First-principles data

We ran r2SCAN on clinopyroxene ZnSiO3 (C2/c) and found that its lattice thermal conductivity along the a axis at 300 K from the Boltzmann transport equation with r2SCAN is 2.21 W/m-K, its lattice thermal cond. κ$_{latt}$ ∥ b (T = 300 K, r2SCAN, Boltzmann eq.) is 2.19 W/m-K, its c-axis lattice thermal conductivity at 300 K from the Boltzmann transport equation with r2SCAN is 4.92 W/m-K, its phonon mean free path at 50% cumulative lattice thermal conductivity at 300 K (BTE, r2SCAN) is 6.8 nm, its lattice contribution to the thermal conductivity at 300 K (directional average, single isotope per element, r2SCAN + BTE) is 3.34 W/m-K and its proportion of heat-carrying phonon scattering due to four-phonon interactions in an r2SCAN BTE calculation at 300 K is 17.3 %. When IrPTe (Pbca) is calculated with r2SCAN, the lattice thermal conductivity along the a axis at 300 K from the Boltzmann transport equation with r2SCAN is 27.49 W/m-K, the lattice thermal cond. κ$_{latt}$ ∥ b (T = 300 K, r2SCAN, Boltzmann eq.) is 29.72 W/m-K, the c-axis lattice thermal conductivity at 300 K from the Boltzmann transport equation with r2SCAN is 17.05 W/m-K, the phonon mean free path at 50% cumulative lattice thermal conductivity at 300 K (BTE, r2SCAN) is 119.5 nm, the lattice contribution to the thermal conductivity at 300 K (directional average, single isotope per element, r2SCAN + BTE) is 26.63 W/m-K and the proportion of heat-carrying phonon scattering due to four-phonon interactions in an r2SCAN BTE calculation at 300 K is 4.7 %. When orthorhombic LaScO$_3$ (No. 62) is calculated with r2SCAN, the lattice thermal conductivity along the a axis at 300 K from the Boltzmann transport equation with r2SCAN is 4.73 W/m-K, the lattice thermal cond. κ$_{latt}$ ∥ b (T = 300 K, r2SCAN, Boltzmann eq.) is 5.24 W/m-K, the c-axis lattice thermal conductivity at 300 K from the Boltzmann transport equation with r2SCAN is 5.54 W/m-K, the phonon mean free path at 50% cumulative lattice thermal conductivity at 300 K (BTE, r2SCAN) is 72.4 nm, the lattice contribution to the thermal conductivity at 300 K (directional average, single isotope per element, r2SCAN + BTE) is 5.18 W/m-K and the proportion of heat-carrying phonon scattering due to four-phonon interactions in an r2SCAN BTE calculation at 300 K is 7.0 %. When Sr$_2$EuMgSi$_2$O$_8$ (No. 2) is calculated with r2SCAN (remark: without scattering by spins), the lattice thermal conductivity along the a axis at 300 K from the Boltzmann transport equation with r2SCAN is 1.93 W/m-K, the lattice thermal cond. κ$_{latt}$ ∥ b (T = 300 K, r2SCAN, Boltzmann eq.) is 1.98 W/m-K, the c-axis lattice thermal conductivity at 300 K from the Boltzmann transport equation with r2SCAN is 1.55 W/m-K, the lattice contribution to the thermal conductivity at 300 K (directional average, single isotope per element, r2SCAN + BTE) is 1.81 W/m-K and the lattice thermal conductivity along the most conductive direction at 300 K (BTE, r2SCAN) is 2.00 W/m-K. When Mg$_7$SiN$_6$ (No. 72) is calculated with r2SCAN, the lattice thermal conductivity along the a axis at 300 K from the Boltzmann transport equation with r2SCAN is 8.81 W/m-K, the lattice thermal cond. κ$_{latt}$ ∥ b (T = 300 K, r2SCAN, Boltzmann eq.) is 8.91 W/m-K, the c-axis lattice thermal conductivity at 300 K from the Boltzmann transport equation with r2SCAN is 7.33 W/m-K, the phonon mean free path at 50% cumulative lattice thermal conductivity at 300 K (BTE, r2SCAN) is 52.2 nm, the lattice contribution to the thermal conductivity at 300 K (directional average, single isotope per element, r2SCAN + BTE) is 8.45 W/m-K and the proportion of heat-carrying phonon scattering due to four-phonon interactions in an r2SCAN BTE calculation at 300 K is 8.7 %. When Ag$_2$MgSiSe$_4$ (No. 121) is calculated with r2SCAN+rVV10, the lattice thermal conductivity along the a axis at 300 K from the Boltzmann transport equation with r2SCAN is 0.75 W/m-K, the lattice thermal cond. κ$_{latt}$ ∥ b (T = 300 K, r2SCAN, Boltzmann eq.) is 0.75 W/m-K, the c-axis lattice thermal conductivity at 300 K from the Boltzmann transport equation with r2SCAN is 0.46 W/m-K, the phonon mean free path at 50% cumulative lattice thermal conductivity at 300 K (BTE, r2SCAN) is 3.5 nm, the lattice contribution to the thermal conductivity at 300 K (directional average, single isotope per element, r2SCAN + BTE) is 0.66 W/m-K and the proportion of heat-carrying phonon scattering due to four-phonon interactions in an r2SCAN BTE calculation at 300 K is 31.6 %. When Cu2BeGeTe4 (I-4) is calculated with r2SCAN+rVV10, the lattice thermal conductivity along the a axis at 300 K from the Boltzmann transport equation with r2SCAN is 12.92 W/m-K, the lattice thermal cond. κ$_{latt}$ ∥ b (T = 300 K, r2SCAN, Boltzmann eq.) is 12.92 W/m-K, the c-axis lattice thermal conductivity at 300 K from the Boltzmann transport equation with r2SCAN is 11.86 W/m-K, the phonon mean free path at 50% cumulative lattice thermal conductivity at 300 K (BTE, r2SCAN) is 169.0 nm, the lattice contribution to the thermal conductivity at 300 K (directional average, single isotope per element, r2SCAN + BTE) is 12.96 W/m-K and the proportion of heat-carrying phonon scattering due to four-phonon interactions in an r2SCAN BTE calculation at 300 K is 13.7 %. We ran r2SCAN on BeGaBO$_4$ (No. 82) and found that its lattice thermal conductivity along the a axis at 300 K from the Boltzmann transport equation with r2SCAN is 47.42 W/m-K, its lattice thermal cond. κ$_{latt}$ ∥ b (T = 300 K, r2SCAN, Boltzmann eq.) is 47.42 W/m-K, its c-axis lattice thermal conductivity at 300 K from the Boltzmann transport equation with r2SCAN is 46.01 W/m-K, its phonon mean free path at 50% cumulative lattice thermal conductivity at 300 K (BTE, r2SCAN) is 219.8 nm, its lattice contribution to the thermal conductivity at 300 K (directional average, single isotope per element, r2SCAN + BTE) is 48.49 W/m-K and its proportion of heat-carrying phonon scattering due to four-phonon interactions in an r2SCAN BTE calculation at 300 K is 2.1 %. We ran r2SCAN+rVV10 on Sr$_3$LuBi$_3$ (No. 62) and found that its lattice thermal conductivity along the a axis at 300 K from the Boltzmann transport equation with r2SCAN is 0.77 W/m-K, its lattice thermal cond. κ$_{latt}$ ∥ b (T = 300 K, r2SCAN, Boltzmann eq.) is 1.13 W/m-K, its c-axis lattice thermal conductivity at 300 K from the Boltzmann transport equation with r2SCAN is 0.79 W/m-K, its phonon mean free path at 50% cumulative lattice thermal conductivity at 300 K (BTE, r2SCAN) is 29.2 nm, its lattice contribution to the thermal conductivity at 300 K (directional average, single isotope per element, r2SCAN + BTE) is 0.90 W/m-K and its proportion of heat-carrying phonon scattering due to four-phonon interactions in an r2SCAN BTE calculation at 300 K is 5.7 %. We ran r2SCAN on NaCaTi$_2$W$_2$Co$_4$GeAs$_5$ (No. 6) and found that its lattice thermal conductivity along the a axis at 300 K from the Boltzmann transport equation with r2SCAN is 10.13 W/m-K, its lattice thermal cond. κ$_{latt}$ ∥ b (T = 300 K, r2SCAN, Boltzmann eq.) is 11.01 W/m-K, its c-axis lattice thermal conductivity at 300 K from the Boltzmann transport equation with r2SCAN is 2.69 W/m-K, its phonon mean free path at 50% cumulative lattice thermal conductivity at 300 K (BTE, r2SCAN) is 38.5 nm, its lattice contribution to the thermal conductivity at 300 K (directional average, single isotope per element, r2SCAN + BTE) is 7.88 W/m-K and its proportion of heat-carrying phonon scattering due to four-phonon interactions in an r2SCAN BTE calculation at 300 K is 3.8 %. When MgZn4O5 (P3m1) is calculated with r2SCAN, the lattice thermal conductivity along the a axis at 300 K from the Boltzmann transport equation with r2SCAN is 35.78 W/m-K, the lattice thermal cond. κ$_{latt}$ ∥ b (T = 300 K, r2SCAN, Boltzmann eq.) is 35.78 W/m-K, the c-axis lattice thermal conductivity at 300 K from the Boltzmann transport equation with r2SCAN is 19.00 W/m-K, the phonon mean free path at 50% cumulative lattice thermal conductivity at 300 K (BTE, r2SCAN) is 76.7 nm, the lattice contribution to the thermal conductivity at 300 K (directional average, single isotope per element, r2SCAN + BTE) is 33.07 W/m-K and the proportion of heat-carrying phonon scattering due to four-phonon interactions in an r2SCAN BTE calculation at 300 K is 9.1 %. We ran r2SCAN+rVV10 on NaAgIn$_2$Se$_4$ (No. 10) and found that its lattice thermal conductivity along the a axis at 300 K from the Boltzmann transport equation with r2SCAN is 0.85 W/m-K, its lattice thermal cond. κ$_{latt}$ ∥ b (T = 300 K, r2SCAN, Boltzmann eq.) is 1.09 W/m-K, its c-axis lattice thermal conductivity at 300 K from the Boltzmann transport equation with r2SCAN is 0.74 W/m-K, its phonon mean free path at 50% cumulative lattice thermal conductivity at 300 K (BTE, r2SCAN) is 1.3 nm, its lattice contribution to the thermal conductivity at 300 K (directional average, single isotope per element, r2SCAN + BTE) is 0.88 W/m-K and its proportion of heat-carrying phonon scattering due to four-phonon interactions in an r2SCAN BTE calculation at 300 K is 22.8 %. We ran r2SCAN+rVV10 on Pb$_7$Bi$_4$Se$_{13}$ (No. 12) and found that its lattice thermal conductivity along the a axis at 300 K from the Boltzmann transport equation with r2SCAN is 0.63 W/m-K, its lattice thermal cond. κ$_{latt}$ ∥ b (T = 300 K, r2SCAN, Boltzmann eq.) is 0.94 W/m-K, its c-axis lattice thermal conductivity at 300 K from the Boltzmann transport equation with r2SCAN is 0.37 W/m-K, its phonon mean free path at 50% cumulative lattice thermal conductivity at 300 K (BTE, r2SCAN) is 9.4 nm, its lattice contribution to the thermal conductivity at 300 K (directional average, single isotope per element, r2SCAN + BTE) is 0.65 W/m-K and its proportion of heat-carrying phonon scattering due to four-phonon interactions in an r2SCAN BTE calculation at 300 K is 12.0 %. We ran r2SCAN on TaO(PO4) (P4/n) and found that its lattice thermal conductivity along the a axis at 300 K from the Boltzmann transport equation with r2SCAN is 12.74 W/m-K, its lattice thermal cond. κ$_{latt}$ ∥ b (T = 300 K, r2SCAN, Boltzmann eq.) is 12.74 W/m-K, its c-axis lattice thermal conductivity at 300 K from the Boltzmann transport equation with r2SCAN is 8.97 W/m-K, its phonon mean free path at 50% cumulative lattice thermal conductivity at 300 K (BTE, r2SCAN) is 32.7 nm, its lattice contribution to the thermal conductivity at 300 K (directional average, single isotope per element, r2SCAN + BTE) is 11.50 W/m-K and its proportion of heat-carrying phonon scattering due to four-phonon interactions in an r2SCAN BTE calculation at 300 K is 11.0 %. We ran r2SCAN on ordered Sn$_{0.1}$Ge$_{0.5}$Si$_{0.4}$ (No. 4) and found that its lattice thermal conductivity along the a axis at 300 K from the Boltzmann transport equation with r2SCAN is 37.74 W/m-K, its lattice thermal cond. κ$_{latt}$ ∥ b (T = 300 K, r2SCAN, Boltzmann eq.) is 36.56 W/m-K, its c-axis lattice thermal conductivity at 300 K from the Boltzmann transport equation with r2SCAN is 34.73 W/m-K, its phonon mean free path at 50% cumulative lattice thermal conductivity at 300 K (BTE, r2SCAN) is 655.4 nm, its lattice contribution to the thermal conductivity at 300 K (directional average, single isotope per element, r2SCAN + BTE) is 41.88 W/m-K and its proportion of heat-carrying phonon scattering due to four-phonon interactions in an r2SCAN BTE calculation at 300 K is 7.7 %. We ran r2SCAN+rVV10 on Al$_6$Sb$_4$Te$_3$ (No. 146) and found that its lattice thermal conductivity along the a axis at 300 K from the Boltzmann transport equation with r2SCAN is 9.77 W/m-K, its lattice thermal cond. κ$_{latt}$ ∥ b (T = 300 K, r2SCAN, Boltzmann eq.) is 9.77 W/m-K, its c-axis lattice thermal conductivity at 300 K from the Boltzmann transport equation with r2SCAN is 9.46 W/m-K, its phonon mean free path at 50% cumulative lattice thermal conductivity at 300 K (BTE, r2SCAN) is 172.8 nm, its lattice contribution to the thermal conductivity at 300 K (directional average, single isotope per element, r2SCAN + BTE) is 9.98 W/m-K and its proportion of heat-carrying phonon scattering due to four-phonon interactions in an r2SCAN BTE calculation at 300 K is 8.6 %.